HSE06 run on ordered In0.5Ga1.5NSb in Cm (remark: doubtful: it includes the strain energy of another functional's geometry) finished: ΔEf = 0.1 eV per atom
r2SCAN run on NaBaAgSnSe4 in I-4 finished: hole effective mass (harmonic mean over directions) = 0.884 mₑ
MACE-MPA-0 (machine-learned potential) run on BaZrNb2O8 in P-3m1 finished: Hill shear modulus = 18.83 GPa, polycrystalline Young's modulus (Hill) = 51.44 GPa, elastic stiffness constant C11 = 106.6 GPa, elastic stiffness constant C12 = 65.84 GPa, elastic stiffness constant C13 = 36.13 GPa, elastic stiffness constant C33 = 93.51 GPa
HISS run on Nb10Si7 in P-31m, Zn_{Si} (6-fold site), 1 in every 14 substituted finished: D(E) averaged from about 0.4 eV below to about 0.4 eV above EF = 0.356 states/eV per atom
HSE12 run on Ag7In6(10-11) in R-3m, thickness t = 14.4 Å finished: D(E) averaged from about 0.2 eV below to about 0.2 eV above EF = 0.223 states/eV per atom
HSE12 run on ZrPtGa2(001) in Pnma, thickness t = 14.8 Å (remark: doubtful: it includes the strain energy of another functional's geometry) finished: surface energy γ = 2.1 J/m2
SG4 run on CaLa4Ag5 in P4/mmm, neutral Ca_{La} (site 1 of 2), 40-atom cell, μi = μi(pure element) (remark: doubtful: it includes the strain energy of another functional's geometry) finished: formation energy = 0.0 eV
HSE06 run on Fe2Ir5Ni2(100) in C2/m, thickness t = 10.5 Å (remark: not the ground state; doubtful: it includes the strain energy of another functional's geometry) finished: surface energy γ = 3.0 J/m2